Within r2SCAN, a slab model of the (010) surface of Sc-Ni-Zn compound Sc<sub>2</sub>Ni<sub>2</sub>Zn (ca. 8 Å thick, in the ordered crystal's own setting) is found to have a DOS within ~0.2 eV of E<sub>F</sub> of 0.889 states/eV per atom.
Within r2SCAN, substitutional Fe on the Ru site (FeRu) in Ru-Ir-Cu-Al compound RuIr<sub>2</sub>Cu<sub>2</sub>Al<sub>4</sub> in C2 (substitution level 1/4) is found to have an a-axis length of 5.688 Å, a cell parameter along the b axis of 5.689 Å, a cell parameter along the c axis of 9.150 Å, an average distance from the impurity site to the 8 nearest atoms of 2.435 Å and a relative variation of the volume per atom of -0.781 %.
A neutral aluminum-on-phosphorus antisite (Al_P) (site 5 of 7) in rhombohedral InGaAl₅P₇ in R3m (42-atom supercell, elemental reference states) was studied in LDA (remark: doubtful: it includes the strain energy of another functional's geometry), where its E<sub>form</sub> equals 3.85 eV.
The (100) facet of K<sub>2</sub>NaI<sub>3</sub> (potassium sodium iodide) in Immm (slab thickness = 9.5 Å) was studied in HSE06, where its E<sub>surf</sub> equals 0.18 J/m².
Within LDA, substitutional Hg on the Tl site (HgTl) in SrTl<sub>2</sub>O<sub>2</sub> (strontium thallium oxide) in R-3m (substitution level 1/14) (remark: doubtful: it includes the strain energy of another functional's geometry) is found to have an energy of substitution of 1.39 eV.
The (11-20) facet of ScNbC<sub>2</sub> (scandium niobium carbide) in P6<sub>3</sub>/mmc (slab thickness = 4.8 Å) was studied in r2SCAN, where its electron work function equals 3.43 eV.
the Cu-Sn compound CuSn<sub>4</sub> in Ccce was studied in PET-OMAD-S (machine-learned potential), where its formation energy equals -0.01 eV/atom.
Within r2SCAN, substitutional Ag on the Pd site (AgPd) in Co-Pd-Ni compound Co<sub>3</sub>PdNi<sub>3</sub> in R3 (substitution level 1/4) is found to have an a-axis length of 6.669 Å, a cell parameter along the c axis of 6.197 Å, an average distance from the impurity site to the 12 nearest atoms of 2.580 Å and a relative variation of the volume per atom of 0.583 %.